DFT results

compound & symmetry & system & method & remark & result \\
\hline
Ti$_{2}$MoAl$_{5}$ & Pmmm & - & PBEsol & - & average DOS within approximately ±0.2 eV of the Fermi level 0.626 states/eV per atom; Hill-averaged shear modulus G$_{H}$ 72.51 GPa; modulus of elasticity (Hill average) 183.4 GPa; Hill-averaged Poisson ratio 0.264; aggregate compressional wave velocity V$_{P}$ 7.158 km s⁻¹; isotropic aggregate V$_{S}$ 4.051 km s⁻¹ \\
Ti4Mo3Rh & Pmmm & - & HISS & - & average DOS within approximately ±0.2 eV of the Fermi level 0.971 states/eV per atom \\
Ti4In3 & P6/mmm & - & r2SCAN & - & average DOS within approximately ±0.2 eV of the Fermi level 0.497 states/eV per atom \\
Ni$_{3}$Zn$_{3}$Ge & R$\bar{3}$m & - & r2SCAN & doubtful & average DOS within approximately ±0.2 eV of the Fermi level 0.476 states/eV per atom \\
TaPd2 & Immm & -2.25% biaxial strain in the (100) plane & r2SCAN+rVV10 & - & average DOS within approximately ±0.2 eV of the Fermi level 0.534 states/eV per atom; average Fermi velocity 5.090 10⁵ m/s; strain energy per atom 14.65 meV atom⁻¹; ⟨σ$_{∥}$⟩ (tension positive) -6.088 GPa \\
YGe$_{3}$ & Pm$\bar{3}$m & - & PBEsol & - & average DOS within approximately ±0.2 eV of the Fermi level 0.510 states/eV per atom; Hill-averaged shear modulus G$_{H}$ 33.04 GPa; modulus of elasticity (Hill average) 87.29 GPa; single-crystal elastic constant C11 108.5 GPa; single-crystal elastic constant C12 67.70 GPa; single-crystal elastic constant C44 45.61 GPa \\
EuRhGa & P4/nmm & - & HSE06 & - & average DOS within approximately ±0.2 eV of the Fermi level 0.226 states/eV per atom; spin polarization around the Fermi energy 35.84 %; Hill-averaged shear modulus G$_{H}$ 29.20 GPa; modulus of elasticity (Hill average) 71.68 GPa; single-crystal elastic constant C11 114.1 GPa; single-crystal elastic constant C12 38.81 GPa \\
GePb$_{3}$ & I$\bar{4}$2d & - & WC & - & average DOS within approximately ±0.2 eV of the Fermi level 0.239 states/eV per atom \\
MoZrTa$_{2}$Si$_{2}$ & Fmm2 & - & vdW-DF3-opt2 & - & average DOS within approximately ±0.2 eV of the Fermi level 0.649 states/eV per atom \\
ZrGa2 & P6/mmm & +1.5% shear strain between [0001] and [11-20] & r2SCAN+SOC & - & average DOS within approximately ±0.2 eV of the Fermi level 0.166 states/eV per atom; strain energy per atom 1.045 meV atom⁻¹; shear component of the stress tensor 1.259 GPa \\
Lu2SnSe & R-3m & - & optB88-vdW & doubtful: the cell isn't fully relaxed & average DOS within approximately ±0.2 eV of the Fermi level 0.390 states/eV per atom; average Fermi velocity 4.404 10⁵ m/s \\
Sn$_{2}$GePb$_{5}$ & Cmm2 & - & r2SCAN & - & average DOS within approximately ±0.2 eV of the Fermi level 0.197 states/eV per atom \\
SrMg$_{2}$InAl & I4mm & - & optB88-vdW & - & average DOS within approximately ±0.2 eV of the Fermi level 0.528 states/eV per atom \\
LaAuSn & P6$_{3}$/mmc & - & WC & - & average DOS within approximately ±0.2 eV of the Fermi level 0.358 states/eV per atom \\
ScHfAu$_{2}$ & I4/mmm & with the lattice vectors of ScHfIr$_{2}$ & vdW-DF3-opt2 & - & average DOS within approximately ±0.2 eV of the Fermi level 0.912 states/eV per atom; average Fermi velocity 4.580 10⁵ m/s \\
B2 PdIn & - & +0.8% [110] uniaxial strain & r2SCAN & - & average DOS within approximately ±0.2 eV of the Fermi level 0.311 states/eV per atom; average Fermi velocity 11.14 10⁵ m/s; strain energy per atom 0.198 meV atom⁻¹; uniaxial tensile stress (negative in compression) 0.731 GPa \\